* HF-induced splitting of SiF3-OSiH3 (SiO2 model cluster) at its Si–O bond under aqueous conditions, 3 additional explicit water molecules, 1 M etchant, associative mechanism: ωB97M-V/SMD//B3LYP-D4 (remark: this method missed its lab check) Gibbs energy change ΔG for forming the prereaction complex from the separated reactants at 25 °C 23.2 kJ/mol, G(TS1) − ΣG(isolated reactants) at 25 °C (Si–F bond formation and 2 H transfers) 33.7 kJ/mol, free energy of intermediate 1 (adduct) at 25 °C with respect to the separated reactants -0.6 kJ/mol, relative Gibbs energy of TS2 (Si-O formation and H transfer, 25 °C, separated reactants = 0) 20.6 kJ/mol, G(INT2, adduct) − G(separated reactants) at 25 °C 8.8 kJ/mol, ΔG(separated reactants → adduct IM3) at 25 °C -2.7 kJ/mol
* Si–O scission in SiO2 by NH2OH(aq) (attacking atom: O, cluster model: Si(OSiH3)F2-OSiH3), 3 additional explicit water molecules, 1 M etchant, associative mechanism: r2SCAN-D4/SMD//B3LYP-D4 (remark: this method missed its lab check) Gibbs energy change ΔG for forming the prereaction complex from the separated reactants at 25 °C 23.4 kJ/mol, ΔG‡(TS1) vs. separated reactants (Si–O formation, 25 °C) 32.6 kJ/mol, free energy of intermediate 1 (adduct) at 25 °C with respect to the separated reactants -2.3 kJ/mol, Gibbs free energy of TS2 (Si–O bond formation) relative to the separated reactants at 25 °C 22.4 kJ/mol, G(INT2, adduct) − G(separated reactants) at 25 °C 13.4 kJ/mol, TS3 Gibbs energy vs. free reactants (3 H transfers, 25 °C) 33.4 kJ/mol
* the aqueous cleavage of the Si-Cl bond of SiCl2(OH)-Cl by OH⁻, 3 further explicit waters, etchant at 1 mol/L, associative path: DLPNO-CCSD(T)/CBS//B3LYP-D4 plus ωB97M-V/SMD solvation (remark: this method missed its lab check) Gibbs energy change ΔG for forming the prereaction complex from the separated reactants at 25 °C -57.1 kJ/mol, ΔG‡(TS1) vs. separated reactants (Si–O formation, 25 °C) 11.2 kJ/mol, Gibbs free energy of the intermediate (adduct) relative to the separated reactants at 25 °C 10.6 kJ/mol, Gibbs energy change from the separated reactants to transition state 2 (Si–Cl bond scission accompanied by 3 hydrogen transfers) at 25 °C 21.6 kJ/mol, free energy of the product complex with respect to the isolated reactants at 25 °C -133.5 kJ/mol
* acidic Nb–O hydrolysis (cluster: NbO(OH)2-ONbO(OH)2, model for: Nb2O5, etchant: aq. H3O⁺), hydrolysis reaction, 3 additional explicit waters, etchant concentration 1 mol/L: ωB97M-V/SMD//B3LYP-D4 (remark: this method missed its lab check; includes the metal's uptake of water; the metal may hold too few waters; forms with a further bridge, which can be much lower, were left out) Gibbs energy change ΔG for forming the prereaction complex from the separated reactants at 25 °C -18.8 kJ/mol, free energy of the product complex with respect to the isolated reactants at 25 °C 34.7 kJ/mol
* scission of the Si-N bond of Si(OH)3-N(SiH3)2 (a Si3N4 model cluster) by OH⁻ in aqueous solution, 3 additional explicit water molecules, 1 M etchant, associative mechanism: PBE0-D3(BJ)/SMD//B3LYP-D4 (remark: this method missed its lab check) Gibbs energy change ΔG for forming the prereaction complex from the separated reactants at 25 °C -21.7 kJ/mol, activation free energy ΔG‡ from the isolated reactants to TS1 at 25 °C (H transfer with formation of the Si-O bond) 50.8 kJ/mol, Gibbs free energy of the intermediate (adduct) relative to the separated reactants at 25 °C 21.7 kJ/mol, ΔG_TS2 (Si-N breaking + H transfer, T = 25 °C, relative to the free reactants) 53.8 kJ/mol, free energy of the product complex with respect to the isolated reactants at 25 °C -35.5 kJ/mol
* the aqueous cleavage of the Si-O bond of SiF3-OB(OH)2 (a cluster model of borosilicate glass) by water (helped by H3PO4), 3 further explicit waters, etchant at 1 mol/L, associative path: LC-ωPBE-D3(BJ)/SMD//B3LYP-D4 (remark: this method missed its lab check) Gibbs energy change ΔG for forming the prereaction complex from the separated reactants at 25 °C 24.1 kJ/mol, ΔG‡(TS1) vs. separated reactants (Si–O formation, 25 °C) 33.0 kJ/mol, free energy of intermediate 1 (adduct) at 25 °C with respect to the separated reactants 16.1 kJ/mol, G(INT2, adduct) − G(separated reactants) at 25 °C 6.5 kJ/mol, ΔG(separated reactants → adduct IM3) at 25 °C 39.3 kJ/mol, ΔG(TS4) vs. separated reactants (Si–O cleavage, 25 °C) 43.6 kJ/mol
* aqueous cleavage of the Si-O bond of Si(OSi(OH)3)2(OH)-OSi(OH)3 (a cluster model of SiO2) by F⁻, 3 additional explicit water molecules, 1 M etchant, associative mechanism: r2SCAN-D4/SMD//B3LYP-D4 (remark: this method missed its lab check) Gibbs energy change ΔG for forming the prereaction complex from the separated reactants at 25 °C -19.4 kJ/mol, ΔG‡(TS1) vs. separated reactants (Si–F formation, 25 °C) 23.3 kJ/mol, Gibbs free energy of the intermediate (adduct) relative to the separated reactants at 25 °C 16.0 kJ/mol, Gibbs free energy of TS2 (Si–O bond cleavage) relative to the separated reactants at 25 °C 42.5 kJ/mol, free energy of the product complex with respect to the isolated reactants at 25 °C 1.8 kJ/mol
* the aqueous cleavage of the Si-Si bond of SiH3-SiH3 (a cluster model of silicon) by HF2⁻, 3 further explicit waters, etchant at 1 mol/L, associative path: ωB97M-V/C-PCM//B3LYP-D4 (remark: this method missed its lab check) Gibbs energy change ΔG for forming the prereaction complex from the separated reactants at 25 °C 32.3 kJ/mol, G(TS1) − ΣG(isolated reactants) at 25 °C (Si–F bond formation and 2 H transfers) 70.8 kJ/mol, free energy of intermediate 1 (adduct) at 25 °C with respect to the separated reactants 62.2 kJ/mol, relative Gibbs energy ΔG of INT2 (bond cleaved, incoming group bound to the central atom, 25 °C, separated reactants as zero) 86.8 kJ/mol, free-energy change for forming the third intermediate (cleaved bond, new group at the reaction centre) from the separated reactants at 25 °C 93.4 kJ/mol, free energy of the product complex with respect to the isolated reactants at 25 °C -74.8 kJ/mol